DFT results

CaBi(AsO4)2 in No. 82 by DFT-r2SCAN -> interband ε_2 at 0.5 eV 6.9, interband ε_2 at 0.75 eV 9.2, interband ε_2 at 1 eV 7.6, interband ε_2 at 1.25 eV 3.4, interband ε_2 at 1.5 eV 2.1, interband ε_2 at 2 eV 1.5
C15 HfCo2 in No. 227 by DFT-r2SCAN -> interband ε_2 at 3 eV 20, interband ε_2 at 5 eV 6.9
YAuSi in P63/mmc by DFT-r2SCAN -> interband ε_2 at 3 eV 8.1, interband ε_2 at 5 eV 11
La3Pt2Ga3 in No. 189 by DFT-r2SCAN -> interband ε_2 at 3 eV 9.1, interband ε_2 at 5 eV 7.6
Mg2Ag9In in No. 123 by DFT-r2SCAN -> interband ε_2 at 3 eV 6.1, interband ε_2 at 5 eV 3.1
Pd4Cu3Si in I4/mmm by DFT-r2SCAN -> interband ε_2 at 0.5 eV 65, interband ε_2 at 0.75 eV 42, interband ε_2 at 1 eV 29, interband ε_2 at 1.25 eV 22, interband ε_2 at 1.5 eV 23, interband ε_2 at 2 eV 16
Mg3Rh2Ga9 in No. 71 by DFT-r2SCAN -> interband ε_2 at 0.5 eV 64, interband ε_2 at 0.75 eV 45, interband ε_2 at 1 eV 37, interband ε_2 at 1.25 eV 30, interband ε_2 at 1.5 eV 30, interband ε_2 at 2 eV 30
CaNi2SiP in P4/nmm by DFT-r2SCAN -> interband ε_2 at 3 eV 6.7, interband ε_2 at 5 eV 7.8
PdCuAuAl in No. 216 by DFT-r2SCAN -> interband ε_2 at 3 eV 4.3, interband ε_2 at 5 eV 5.3
Mg6AuZn in No. 139 by DFT-r2SCAN -> interband ε_2 at 0.5 eV 50, interband ε_2 at 0.75 eV 59, interband ε_2 at 1 eV 65, interband ε_2 at 1.25 eV 52, interband ε_2 at 1.5 eV 30, interband ε_2 at 2 eV 13
YScIr in No. 62 by DFT-r2SCAN -> interband ε_2 at 3 eV 14, interband ε_2 at 5 eV 9.2
LaY2AcSe4 in No. 10 by r²SCAN+rVV10 -> interband ε_2 at 3 eV 1.2, interband ε_2 at 5 eV 6.1
CaAcRhZn in No. 38 by DFT-r2SCAN -> interband ε_2 at 3 eV 11, interband ε_2 at 5 eV 4.2
LaCdSnH in No. 129 by DFT-r2SCAN -> interband ε_2 at 0.5 eV 16, interband ε_2 at 0.75 eV 31, interband ε_2 at 1 eV 26, interband ε_2 at 1.25 eV 23, interband ε_2 at 1.5 eV 25, interband ε_2 at 2 eV 25
Ti4Mn3Au in No. 123 by DFT-r2SCAN -> interband ε_2 at 3 eV 20, interband ε_2 at 5 eV 9.2
Ta6RhIr in No. 200 by DFT-r2SCAN -> interband ε_2 at 3 eV 18, interband ε_2 at 5 eV 9.1
Y2HfAs3 in No. 139 by DFT-r2SCAN -> interband ε_2 at 0.5 eV 5.2, interband ε_2 at 0.75 eV 2.9, interband ε_2 at 1 eV 3.9, interband ε_2 at 1.25 eV 5.7, interband ε_2 at 1.5 eV 7.1, interband ε_2 at 2 eV 7.9
Ba3Pd2Sb4 in No. 12 by r²SCAN+rVV10 -> interband ε_2 at 0.5 eV 29, interband ε_2 at 0.75 eV 25, interband ε_2 at 1 eV 23, interband ε_2 at 1.25 eV 18, interband ε_2 at 1.5 eV 18, interband ε_2 at 2 eV 11
Ba3Sb2F in No. 63 by r²SCAN+rVV10 -> interband ε_2 at 3 eV 7.2, interband ε_2 at 5 eV 6.3
Hf3TiC4 in No. 65 by DFT-r2SCAN -> interband ε_2 at 0.5 eV 27, interband ε_2 at 0.75 eV 32, interband ε_2 at 1 eV 25, interband ε_2 at 1.25 eV 20, interband ε_2 at 1.5 eV 17, interband ε_2 at 2 eV 15
CaHfRh2 in No. 123 by DFT-r2SCAN -> interband ε_2 at 0.5 eV 88, interband ε_2 at 0.75 eV 56, interband ε_2 at 1 eV 31, interband ε_2 at 1.25 eV 17, interband ε_2 at 1.5 eV 15, interband ε_2 at 2 eV 11
La4RuPt in No. 15 by DFT-r2SCAN -> interband ε_2 at 0.5 eV 73, interband ε_2 at 0.75 eV 36, interband ε_2 at 1 eV 29, interband ε_2 at 1.25 eV 19, interband ε_2 at 1.5 eV 16, interband ε_2 at 2 eV 15
SrCu2Ge2 in No. 139 by DFT-r2SCAN -> interband ε_2 at 0.5 eV 22, interband ε_2 at 0.75 eV 13, interband ε_2 at 1 eV 10, interband ε_2 at 1.25 eV 8.2, interband ε_2 at 1.5 eV 7.1, interband ε_2 at 2 eV 8.7
Ge3Te4 in No. 166 by r²SCAN+rVV10 -> interband ε_2 at 3 eV 29, interband ε_2 at 5 eV 3.7
V3Al2N in No. 213 by DFT-r2SCAN -> interband ε_2 at 0.5 eV 75, interband ε_2 at 0.75 eV 61, interband ε_2 at 1 eV 43, interband ε_2 at 1.25 eV 36, interband ε_2 at 1.5 eV 24, interband ε_2 at 2 eV 17
YRh4CuGa2 in P4/mmm by DFT-r2SCAN -> interband ε_2 at 0.5 eV 33, interband ε_2 at 0.75 eV 28, interband ε_2 at 1 eV 23, interband ε_2 at 1.25 eV 23, interband ε_2 at 1.5 eV 23, interband ε_2 at 2 eV 22
Au3Zn in I41/acd by DFT-r2SCAN -> interband ε_2 at 0.5 eV 140, interband ε_2 at 0.75 eV 121, interband ε_2 at 1 eV 75, interband ε_2 at 1.25 eV 34, interband ε_2 at 1.5 eV 17, interband ε_2 at 2 eV 7.5
Au4Ga in No. 65 by DFT-r2SCAN -> interband ε_2 at 3 eV 6.0, interband ε_2 at 5 eV 5.2
LaGaSb2 in No. 20 by r²SCAN+rVV10 -> interband ε_2 at 3 eV 20, interband ε_2 at 5 eV 9.8
NiRhSn4 in No. 123 by DFT-r2SCAN -> interband ε_2 at 0.5 eV 53, interband ε_2 at 0.75 eV 27, interband ε_2 at 1 eV 21, interband ε_2 at 1.25 eV 21, interband ε_2 at 1.5 eV 21, interband ε_2 at 2 eV 24
YPd3Zn2 in No. 194 by DFT-r2SCAN -> interband ε_2 at 3 eV 9.3, interband ε_2 at 5 eV 7.4
Ti4Ni5Cu in No. 123 by DFT-r2SCAN -> interband ε_2 at 0.5 eV 115, interband ε_2 at 0.75 eV 49, interband ε_2 at 1 eV 26, interband ε_2 at 1.25 eV 19, interband ε_2 at 1.5 eV 18, interband ε_2 at 2 eV 15